First-principles data

With HISS, we obtain for an O vacancy near the interface of GeO2 on Ge(001) (5.1 Å into the amorphous GeO2 from interface 2, total charge 0, reaction: Ge-Ge + H2 → Ge-H + H-Ge) (remark: one path at one site in one model; may include a change elsewhere in the stack; not checked against measurements) a forward barrier of 1.64 eV, a reverse barrier of 2.92 eV and a reaction energy (final less initial state) of -1.28 eV.
With rev-vdW-DF2, we obtain for the reaction SiH2F* → SiH2* + F* on Si-terminated tetragonal WSi2(112) (remark: not checked against measurements) a reaction energy (each species adsorbed separately) of -0.52 eV.
With harmonic transition-state theory on RPBE//rev-vdW-DF2, we obtain for the reaction HCN* → CN* + H* on Si-terminated hexagonal MoSi2(10-11) (remark: the surface itself rearranges; no saddle, as the path falls straight to the products) a log10 of the forward rate constant in s⁻¹ (200 °C) of 4.7, a log10 of the forward rate constant in s⁻¹ (300 °C) of 6.5, a log10 of the forward rate constant in s⁻¹ (400 °C) of 7.8, a log10 of the backward rate constant in s⁻¹ (300 °C, per site at unit coverages) of 6.0 and a log10 of the reaction probability per collision from the gas (300 °C) of -1.5.
With HSE06 at r2SCAN's lattice, we obtain for a vacancy–C defect pair (v_O–C_O) in beta-gallium oxide (No. 12) (charge -2, at a 4-fold site of O and a 3-fold site of O, C1 symmetry, local vibrational mode: the only one, mainly a stretch of Ga-C) (remark: its lab check passed, but had no case like this) a harmonic wavenumber of 932 cm-1.
Calculations on splitting of chemisorbed CH3CCH2 into adsorbed CH2CCH2 and a hydrogen adatom on Al-terminated θ-CuAl2(001) with RPBE//rev-vdW-DF2 (remark: not checked against measurements) yield a reaction energy (each species adsorbed separately) of 0.53 eV.
Calculations on a Ti-on-Mo substitution (Ti_Mo) in Mo2N (dimolybdenum nitride) (No. 141) with r2SCAN (remark: not checked against measurements; the host's order may not be its lowest; the perfect host can distort, which makes this less sure; may not be converged with the cell's size) yield a solution energy (against bulk Ti and bulk Mo) of -2.50 eV.
Calculations on gaseous MoCl(PMe3)2 (name: chlorobis(trimethylphosphine)molybdenum) with ωB97M-V//ωB97X-D3(BJ) yield a ground-state spin multiplicity of 4.
With LC-ωPBE-D3(BJ)/SMD//B3LYP-D4 with no outer waters, we obtain for the formation of [Ru(CH2N5)(H2O)5]⁺ from [Ru(H2O)6]²⁺ and CH2N5⁻ with release of H2O in aqueous solution (ligand, in any protonation state: 5-aminotetrazolate) (remark: the same calculation in ωB97M-V/SMD missed its lab check; the method's mean absolute error on like measurements is 8.8 log units) a log10 of the binding constant at 25 °C of 14.3.
Calculations on a Zn atom (bonded to 5 O; 3.92 Å from the defect) at an O vacancy holding one H (charge -1; as H on metal; the missing O was bonded to 1 In and 3 Zn; nearest metals In at 1.4 Å, Zn at 2.2 Å, Zn at 2.4 Å, Zn at 3.0 Å and In at 3.2 Å) in amorphous InGaZnO4 with LAK on r2SCAN geometries (remark: such values missed their lab check; a learned potential made the glass; metals trap two of the electrons, and in HSE06 such forms are almost never as stable as charge +1; includes a lasting rearrangement of the glass) yield a quadrupole coupling C_Q of ⁶⁷Zn of 26.5 MHz.
With r2SCAN, we obtain for an O atom (bonded to 1 In, 2 Ga and 1 Zn; 2.31 Å from the defect) at interstitial H (charge -1; as H on metal; nearest metals Ga at 1.8 Å, In at 1.8 Å, Zn at 2.5 Å, In at 2.8 Å and Ga at 2.8 Å) in amorphous In-Ga-Zn oxide (In:Ga:Zn = 4:2:3) (remark: such values missed their lab check; a learned potential made the glass; usually not the lowest form at this charge) a quadrupole coupling C_Q of ¹⁷O of -2.25 MHz and a field-gradient asymmetry η of 0.39.
With transition-state theory on r2SCAN-D4//PBE0-D3(BJ), we obtain for the gas-phase reaction SiH3(NiPr2) + HF → SiH2F(NiPr2) + H2 (remark: not checked against measurements; the barrier from the reactants' complex may be much higher) a log10 of the rate per molecule in s⁻¹ under 100 Pa of the co-reactant (200 °C) of -7.0, a log10 of the rate per molecule in s⁻¹ under 100 Pa of the co-reactant (300 °C) of -5.4 and a log10 of the rate per molecule in s⁻¹ under 100 Pa of the co-reactant (400 °C) of -4.2.
With LDA, we obtain for a superlattice built from repeated rutile TiO2/GeO2 (001) bilayers (layers alternately 5 and 1 cation planes thick, unstressed cell, SG C2/m) (remark: not checked against measurements) a calculated band gap of 1.72 eV.